Calculated properties

formula, space group, method, result
hexagonal CeRhPbH2, P6_3/mmc, DFT (r2SCAN), states at the Fermi level per eV per atom of its element (Ce 5d) 0.78; states at the Fermi level per eV per atom of its element (Ce 4f) 0.70; states at the Fermi level per eV per atom of its element (Rh 4d) 0.76; states at the Fermi level per eV per atom of its element (Pb 6s) 0.011; states at the Fermi level per eV per atom of its element (Pb 6p) 0.88; states at the Fermi level per eV per atom of its element (H 1s) 0.027
Sc3RhGa5, P-62m, DFT (r2SCAN), states at the Fermi level per eV per atom of its element (Sc 3d) 0.41; states at the Fermi level per eV per atom of its element (Rh 4d) 0.22; states at the Fermi level per eV per atom of its element (Ga 4s) 0.017; states at the Fermi level per eV per atom of its element (Ga 4p) 0.18
trigonal NiPt2O6, P-31m, r2SCAN+U, states at the Fermi level per eV per atom of its element (Ni 3d) 0.11; states at the Fermi level per eV per atom of its element (Pt 5d) 0.38; states at the Fermi level per eV per atom of its element (O 2p) 0.32
tetragonal LaYRh2B2N2, P4mm, DFT (r2SCAN), states at the Fermi level per eV per atom of its element (La 5d) 0.26; states at the Fermi level per eV per atom of its element (La 4f) 0.040; states at the Fermi level per eV per atom of its element (Y 4d) 0.31; states at the Fermi level per eV per atom of its element (Rh 4d) 0.16; states at the Fermi level per eV per atom of its element (B 2p) 0.21; states at the Fermi level per eV per atom of its element (N 2p) 0.070
monoclinic Na3Th2PaTe6, C2/m, r2SCAN+rVV10, states at the Fermi level per eV per atom of its element (Th 6d) 0.87; states at the Fermi level per eV per atom of its element (Th 5f) 0.16; states at the Fermi level per eV per atom of its element (Pa 6d) 0.62; states at the Fermi level per eV per atom of its element (Pa 5f) 0.83; states at the Fermi level per eV per atom of its element (Te 5s) 0.003; states at the Fermi level per eV per atom of its element (Te 5p) 0.066
tetragonal Ti5WGa4, P4/mmm, DFT (r2SCAN), states at the Fermi level per eV per atom of its element (Ti 3d) 0.55; states at the Fermi level per eV per atom of its element (W 5d) 0.37; states at the Fermi level per eV per atom of its element (Ga 4s) 0.015; states at the Fermi level per eV per atom of its element (Ga 4p) 0.14
rhombohedral BaCa2MgAg4, R-3m, DFT (r2SCAN), states at the Fermi level per eV per atom of its element (Ba 5d) 0.98; states at the Fermi level per eV per atom of its element (Ca 3d) 0.56; states at the Fermi level per eV per atom of its element (Ag 4d) 0.024
monoclinic ZrTa2Te6, C2/m, r2SCAN+rVV10, states at the Fermi level per eV per atom of its element (Zr 4d) 0.68; states at the Fermi level per eV per atom of its element (Ta 5d) 1.52; states at the Fermi level per eV per atom of its element (Te 5s) 0.011; states at the Fermi level per eV per atom of its element (Te 5p) 0.25
tetragonal Sc4Rh3Pd, P4/mmm, DFT (r2SCAN), states at the Fermi level per eV per atom of its element (Sc 3d) 0.34; states at the Fermi level per eV per atom of its element (Rh 4d) 0.27; states at the Fermi level per eV per atom of its element (Pd 4d) 0.21
tetragonal Zr2Ni2Al, P4/mbm, DFT (r2SCAN), states at the Fermi level per eV per atom of its element (Zr 4d) 0.71; states at the Fermi level per eV per atom of its element (Ni 3d) 0.33; states at the Fermi level per eV per atom of its element (Al 3p) 0.43
Na2PuZrTe4, P2/m, r2SCAN+rVV10, states at the Fermi level per eV per atom of its element (Pu 6d) 0.20; states at the Fermi level per eV per atom of its element (Pu 5f) 1.96; states at the Fermi level per eV per atom of its element (Zr 4d) 1.00; states at the Fermi level per eV per atom of its element (Te 5s) 0.004; states at the Fermi level per eV per atom of its element (Te 5p) 0.075
MgMnPd6, P4/mmm, DFT (r2SCAN), states at the Fermi level per eV per atom of its element (Mn 3d) 0.21; states at the Fermi level per eV per atom of its element (Pd 4d) 0.91
hexagonal ErPdZn, P-62m, DFT (r2SCAN), states at the Fermi level per eV per atom of its element (Er 5d) 1.11; states at the Fermi level per eV per atom of its element (Pd 4d) 0.15; states at the Fermi level per eV per atom of its element (Zn 3d) 0.008
Ca4PdPt3, P4/mmm, DFT (r2SCAN), states at the Fermi level per eV per atom of its element (Ca 3d) 0.13; states at the Fermi level per eV per atom of its element (Pd 4d) 0.12; states at the Fermi level per eV per atom of its element (Pt 5d) 0.12
hexagonal Re7B3, P6_3mc, DFT (r2SCAN), states at the Fermi level per eV per atom of its element (Re 5d) 0.63; states at the Fermi level per eV per atom of its element (B 2p) 0.044
CaScZnGa, F-43m, DFT (r2SCAN), states at the Fermi level per eV per atom of its element (Ca 3d) 0.52; states at the Fermi level per eV per atom of its element (Sc 3d) 0.77; states at the Fermi level per eV per atom of its element (Zn 3d) 0.007; states at the Fermi level per eV per atom of its element (Ga 4s) 0.021; states at the Fermi level per eV per atom of its element (Ga 4p) 0.15